Compound, System, Functional, Remark, Result
bare AlN(10-10), "surface Al atom (bonded to 3 N, and to N of the adsorbate; 0.1 Å above the adsorbate-free surface's top heavy atom) beside intact adsorbed SiH3(NMe2), coverage 1.08 per nm²", HSE06 ΔSCF on r²SCAN+rVV10 geometries, "its lab check passed, but had no case like this; its calibration, in a metal, may not carry over; at best metastable, as a reacted form is lower", "core-level Al 2p3/2 binding energy (from the vacuum level of the adsorbate-free surface, calibrated to one measured line) 77.83 eV"
bare Al(111) surface, "surface Al atom (bonded to H and 6 Al; 0.3 Å above the adsorbate-free surface's top heavy atom) beside the adsorbed product of the step SiH3* → SiH2* + H* (earlier: SiH4 dissociates at its bond to H), adsorbate coverage of 0.91 per nm²", r²SCAN ΔSCF on r²SCAN+rVV10 geometries, "its lab check passed, but had no case like this; the product may have lower forms", "core-level Al 2p3/2 binding energy (from the Fermi level, calibrated to one measured line) 72.46 eV; core-level Al 2p3/2 binding-energy shift (relative to the substrate's own line) -0.19 eV; initial-state part of the Al 2p3/2 shift (relative to the substrate's own line) -0.28 eV; final-state (screening) part of the Al 2p3/2 shift (relative to the substrate's own line) 0.09 eV"
"Al2O3 (amorphous, bare surface)", "surface Al atom (bonded to 4 O, and to O of the adsorbate; 1.1 Å below the adsorbate-free surface's top heavy atom) beside intact adsorbed acetic acid, adsorbate coverage of 0.90 per nm²", HSE06 ΔSCF on r²SCAN+rVV10 geometries, "one small patch, and a learned potential made the glass; its calibration, in a metal, may not carry over; at best metastable, as a reacted form is lower", "core-level Al 2p3/2 binding energy (from the vacuum level of the adsorbate-free surface, calibrated to one measured line) 80.35 eV"
OH-terminated amorphous SiO2 (4.1 OH nm⁻²), "Al atom (in AlBr; bonded to Br, and to 3 O of the surface) of the adsorbed product of the step O-H* + O-AlBr2* → (O)2AlBr* + HBr (earlier: AlBr3 monomer binds at O-H and loses Br as HBr), adsorbate coverage of 0.69 per nm²", HSE06 ΔSCF on r²SCAN+rVV10 geometries, "its lab check passed, but had no case like this; one small patch, and a learned potential made the glass; the surface is metastable, as it has a lower form; its calibration, in a metal, may not carry over; the product may have lower forms", "core-level Al 2p3/2 binding energy (from the vacuum level of the adsorbate-free surface, calibrated to one measured line) 80.89 eV"